DFT results

Formula; Symmetry; Functional; net spin moment [μB/atom]
tetragonal ZrNiSiP; P4/nmm, #129; r²SCAN; 0.08
rhombohedral CoPdPt2; R3m, #160; r²SCAN; 0.80